Calculated properties

formula, system, method, result
wurtzite AlN, "ruthenium-on-aluminum substitution, charge +2, spin 1/2, about Cs symmetry, nucleus: Al with 4 N at 1.86 to 1.96 Å, 3.05 Å from the atom with the most spin, mean of 2 alike", DFT-HSE06, ²⁷Al CQ 9.31 MHz; quadrupolar asymmetry parameter ηQ 0.38; Voronoi spin population of the atom 0.002 electrons; site-projected net spin of p character (PAW sphere) 0.002 electrons
θ-Al2O3, "defect pair of an oxygen vacancy and an aluminum vacancy, charge -2, spin 1/2, on the Al site with 4 O at a mean 1.77 Å and the O site with 3 Al at a mean 1.83 Å, about Cs symmetry, nucleus: Al with 6 O at 1.81 to 2.08 Å, part of the defect, 7.56 Å from the atom with the most spin", PBEsol on HSE06 geometries, ²⁷Al CQ -11.6 MHz; Voronoi spin population of the atom 0.000 electrons